Calculations on a phosphorus dopant on a selenium site (site 3 of 3) in WMoSSe3 (space group P3m1) (1-in-12 doping, with -2% equibiaxial strain parallel to (0001)) with PBE+D3(BJ) yield a lattice constant a of 3.180 angstrom, a c-axis lattice parameter of 12.45 angstrom, an average distance from the impurity site to the 3 nearest atoms of 2.419 angstrom and a relative change in mean atomic volume of -1.808 %.
With GGA-PBEsol, we obtain for a zirconium dopant on a hafnium site in HfTi2O6 (space group C2) (site fraction 1/4) a lattice constant a of 10.29 angstrom, a b-axis lattice constant of 5.731 angstrom, a c-axis lattice parameter of 6.395 angstrom, an average distance from the impurity site to the 4 nearest atoms of 1.955 angstrom and a relative change in mean atomic volume of 0.276 %.
With GGA-PBE, we obtain for a gold dopant on a cobalt site in Fe2Co2PtNi3 (space group P4mm) (site fraction 1/8) a lattice constant a of 3.649 angstrom, a c-axis lattice parameter of 7.241 angstrom, an average distance from the impurity site to the 12 nearest atoms of 2.643 angstrom and a relative change in mean atomic volume of 2.055 %.
Calculations on In4AlAsP4 (space group Cm) with r²SCAN yield a lattice constant a of 7.170 angstrom, a b-axis lattice constant of 4.139 angstrom and a c-axis lattice parameter of 17.10 angstrom.
Calculations on a selenium dopant on an iodine site (site 1 of 2) in TlPbI3 (space group Cmcm) (16.7% Se doping) with GGA-PBEsol yield a lattice constant a of 4.421 angstrom, a b-axis lattice constant of 14.91 angstrom, a c-axis lattice parameter of 11.26 angstrom, an average distance from the impurity site to the 4 nearest atoms of 2.914 angstrom and a relative change in mean atomic volume of -6.413 %.
Calculations on a gadolinium dopant on a lanthanum site in B2 LaZn (site fraction 1/16) with GGA-PBE yield a lattice constant a of 3.754 angstrom, an average distance from the impurity site to the 8 nearest atoms of 3.198 angstrom and a relative change in mean atomic volume of -0.707 %.
With PBE+D3(BJ), we obtain for an iron dopant on a molybdenum site (site 1 of 4) in ordered MoS1.25Se0.75 (space group P3m1) (site fraction 1/12) a lattice constant a of 3.189 angstrom, a c-axis lattice parameter of 24.58 angstrom, an average distance from the impurity site to the 6 nearest atoms of 2.368 angstrom and a relative change in mean atomic volume of -0.637 %.
With rev-vdW-DF2, we obtain for a phosphorus dopant on a sulfur site in WMoSTe3 (space group P3m1) (site fraction 1/4) a lattice constant a of 3.453 angstrom, a c-axis lattice parameter of 13.47 angstrom, an average distance from the impurity site to the 3 nearest atoms of 2.444 angstrom and a relative change in mean atomic volume of -0.390 %.